[r2SCAN-D4//PBE0-D3(BJ)] gas-phase reaction BiH2(NH2) → BiH + NH3 (remark: not checked against measurements; spin-orbit coupling is treated only roughly): reaction enthalpy at 298 K = -27.2 kJ/mol
[CCSD(T)//PBE0-D3(BJ)] gas-phase reaction Al(N(CH3)2)F2 → AlF2 + N(CH3)2 (remark: not checked against measurements): reaction enthalpy at 298 K = 394.7 kJ/mol
[PBE0-D3(BJ)] gas-phase reaction HfBr4 + H2O → HfBr3(OH) + HBr (remark: not checked against measurements): reaction enthalpy at 298 K = 15.7 kJ/mol, reaction entropy at 298 K and 1 bar = 22 J/(mol K)
[PBE0-D3(BJ)] the gas-phase reaction Al(N(CH3)2)2(hfac) → AlH(N(CH3)2)(hfac) + CH3NCH2, hfac: hexafluoroacetylacetonate (remark: not checked against measurements): reaction enthalpy at 298 K = 175.6 kJ/mol, reaction entropy at 298 K and 1 bar = 174 J/(mol K)
[ωB97M-V//PBE0-D3(BJ)] the gas-phase reaction Zn(C2H5)(dmap) → Zn(dmap) + C2H5, dmap: 1-dimethylamino-2-propoxide (remark: not checked against measurements): reaction enthalpy at 298 K = 290.5 kJ/mol
[PBE0-D3(BJ)] the gas-phase reaction S(OiPr)2 → S(OH)(OiPr) + propene (remark: not checked against measurements): reaction enthalpy at 298 K = 83.7 kJ/mol, reaction entropy at 298 K and 1 bar = 189 J/(mol K)
[CCSD(T)//PBE0-D3(BJ)] gas-phase reaction iPr-dad → CH3CH(CH3)NCHCHNH + CH3CHCH2, iPr-dad: 1,4-diisopropyl-1,4-diazabutadiene (remark: not checked against measurements): reaction enthalpy at 298 K = 91.8 kJ/mol
[ωB97M-V//ωB97X-D3(BJ)] gas-phase ligand substitution of Zn(CH₃)₂ with SiH₃N(CH₃)₂, giving Zn(N(CH₃)₂)(CH₃) and releasing SiH₃CH₃ (remark: not checked against measurements): reaction enthalpy at 298 K = 23.8 kJ/mol, Gibbs energy of reaction at 100 °C and 1 bar = 23.7 kJ/mol, Gibbs energy of reaction at 200 °C and 1 bar = 23.9 kJ/mol, Gibbs energy of reaction at 300 °C and 1 bar = 24.2 kJ/mol, Gibbs energy of reaction at 400 °C and 1 bar = 24.5 kJ/mol
[PW6B95-D3(BJ)//ωB97X-D3(BJ)] gas-phase reaction of CuCl with CH₃OH giving the oxidative-addition product CuH(CH₃O)Cl (remark: the same calculation in ωB97M-V missed its lab check on transition metals' reaction enthalpies; a species has a lower, rearranged form; a species is a high-lying triplet, not what would really form): reaction enthalpy at 298 K = 204.4 kJ/mol
[ωB97M-V//PBE0-D3(BJ) in PySCF] gas-phase reaction CoF2 + H2 → CoHF + HF (remark: not checked against measurements): reaction enthalpy at 298 K = 98.2 kJ/mol
[PW6B95-D3(BJ)//ωB97X-D3(BJ)] SiH₂Cl₂ + Si₂Cl₆ → SiHCl₂SiCl₃ + SiHCl₃ (silylation, gas phase) (remark: not checked against measurements): reaction enthalpy at 298 K = 1.1 kJ/mol
[r2SCAN-D4//PBE0-D3(BJ)] the gas-phase reaction WBr6 + SiH4 → WHBr5 + SiH3Br (remark: not checked against measurements): reaction enthalpy at 298 K = 0.1 kJ/mol
[ωB97M-V//PBE0-D3(BJ)] gas-phase reaction vtms → SiH(CH3)3 + C2H2, vtms: vinyltrimethylsilane, SiC5H12 (remark: not checked against measurements): reaction enthalpy at 298 K = 181.7 kJ/mol
[r2SCAN-D4//PBE0-D3(BJ)] the gas-phase reaction SiF3(OtBu) → SiF3(OH) + Me2C=CH2 (remark: not checked against measurements): reaction enthalpy at 298 K = 68.0 kJ/mol
[ωB97M-V//PBE0-D3(BJ)] gas-phase reaction AsH2(iPr) → AsH + C3H8 (remark: not checked against measurements): reaction enthalpy at 298 K = 122.0 kJ/mol, Gibbs energy of reaction at 298 K and 1 bar = 80 kJ/mol, Gibbs energy of reaction at 500 K and 1 bar = 52 kJ/mol, Gibbs energy of reaction at 700 K and 1 bar = 25 kJ/mol
[CCSD(T)//PBE0-D3(BJ)] gas-phase reaction CH3NCH2 → CH2N + CH3: reaction enthalpy at 298 K = 300.6 kJ/mol
[PW6B95-D3(BJ)//ωB97X-D3(BJ)] gas-phase ligand exchange Ir(C2H4)2Cp + AlH3 → IrH(C2H4)2 + AlH2Cp (remark: not checked against measurements): reaction enthalpy at 298 K = 95.5 kJ/mol
[PBE0-D3(BJ)] the gas-phase reaction Sb(NMe2)3 + NH3 → Sb(NH2)(NMe2)2 + HNMe2 (remark: not checked against measurements): reaction enthalpy at 298 K = 5.9 kJ/mol, reaction entropy at 298 K and 1 bar = 27 J/(mol K)
[ωB97M(2)//PBE0-D3(BJ)] gas-phase reaction Ga(NMe2)3 + HF → GaF(NMe2)2 + HNMe2 (remark: not checked against measurements): reaction enthalpy at 298 K = -61.2 kJ/mol
[ωB97M-V//PBE0-D3(BJ)] gas-phase reaction Al(N(CH3)2)2(iPr-amd) → Al(CH3CH(CH3)NC(CH2)NCH(CH3)CH3)(N(CH3)2) + HN(CH3)2, iPr-amd: N,N'-diisopropylacetamidinate (remark: not checked against measurements): reaction enthalpy at 298 K = 229.3 kJ/mol
[CCSD(T)//PBE0-D3(BJ)] gas-phase reaction InH2(OH) → InH + H2O (remark: not checked against measurements): reaction enthalpy at 298 K = 29.0 kJ/mol
[CCSD(T)//PBE0-D3(BJ)] gas-phase reaction Rh(Me-amd)(CO)2 → Rh(Me-amd)(CO) + CO, Me-amd: N,N'-dimethylacetamidinate (remark: not checked against measurements): reaction enthalpy at 298 K = 214.1 kJ/mol
[r2SCAN-D4//PBE0-D3(BJ)] gas-phase reaction Al(CH3CH(CH2)CH3)I2 → Al(CH3CHCH2)I2 + CH3 (remark: not checked against measurements): reaction enthalpy at 298 K = 287.4 kJ/mol
[rev-vdW-DF2//PBE0-D3(BJ)] gas-phase reaction cyclo[C(CHCH2)CHCHCHCHCH] → cyclo[C(CHCH)CHCHCHCHCH] + H (remark: not checked against measurements): reaction enthalpy at 298 K = 458.3 kJ/mol
[ωB97M(2)//PBE0-D3(BJ)] gas-phase reaction Mo(acac)3 + NH3 → Mo(NH2)(acac)2 + Hacac, acac: acetylacetonato (remark: not checked against measurements): reaction enthalpy at 298 K = 166.1 kJ/mol
[PBE0-D3(BJ)] gas-phase reaction MoOF3 + SiH4 → Mo(O)HF2 + SiH3F (remark: not checked against measurements): reaction enthalpy at 298 K = -38.2 kJ/mol, reaction entropy at 298 K and 1 bar = 5 J/(mol K)
[r2SCAN-D4//ωB97X-D3(BJ)] gas-phase formation of Ga(CH₃O)F₂ and HF from GaF₃ and CH₃OH by protonolysis: reaction enthalpy at 298 K = 19.3 kJ/mol
[CCSD(T)//ωB97X-D3(BJ)] the gas-phase insertion MoO2Br2 + SiH2 → MoO2(SiH2Br)Br (remark: the same calculation in ωB97M-V missed its lab check on transition metals' reaction enthalpies; a species has a lower, rearranged form): reaction enthalpy at 298 K = -192.2 kJ/mol
[r2SCAN-D4//PBE0-D3(BJ)] gas-phase reaction Al(C2H5)2(hfac) → AlH(C2H5)(hfac) + C2H4, hfac: hexafluoroacetylacetonate (remark: not checked against measurements): reaction enthalpy at 298 K = 131.4 kJ/mol
[ωB97M(2)//PBE0-D3(BJ)] gas-phase reaction CoCp(CO)2 → CoCp(CO) + CO (remark: the same calculation in ωB97M-V missed its lab check; far from the other functionals): reaction enthalpy at 298 K = 299.3 kJ/mol
[r2SCAN-D4//ωB97X-D3(BJ)] the gas-phase abstraction WCl6 + SiH3 → WCl5 + SiH3Cl (remark: the same calculation in ωB97M-V missed its lab check on transition metals' reaction enthalpies; strong spin-orbit coupling is left out): reaction enthalpy at 298 K = -196.8 kJ/mol
[rev-vdW-DF2//PBE0-D3(BJ)] the gas-phase reaction WBr4 → WBr3 + Br (remark: not checked against measurements): reaction enthalpy at 298 K = 331.8 kJ/mol